Calculated properties

[RPBE ΔSCF on r²SCAN+rVV10 geometries] bare Ta(110) slab, surface Ta atom (bonded to H and 10 Ta, and to C and Ga of the adsorbate; 0.1 Å above the adsorbate-free surface's top heavy atom) beside reacted GaMe3 (split into CH3Ga (on Ta) and 2 × CH3 (on Ta)), coverage 0.81 per nm² (remark: its lab check passed, but had no case like this; other products may be lower): Ta 4f7/2 BE (vs. EF, one-point calibration to experiment) = 21.94 eV, Ta 4f7/2 chemical shift referenced to the substrate's own Ta 4f7/2 line = 0.38 eV
[RPBE ΔSCF on r²SCAN+rVV10 geometries] bare θ-TaN(0001), ending in Ta, surface Ta atom (bonded to 3 N, and to N and Si of the adsorbate; 0.1 Å above the adsorbate-free surface's top heavy atom) beside reacted SiMe2(NMe2)2 (split into C4H12NSi (on Ta) and C2H6N (on Ta)), coverage 1.12 per nm² (remark: its lab check passed, but had no case like this; the surface is metastable, as it has a lower form; its calibration, in a metal, may not carry over; other products may be lower): Ta 4f7/2 BE (vs. EF, one-point calibration to experiment) = 22.76 eV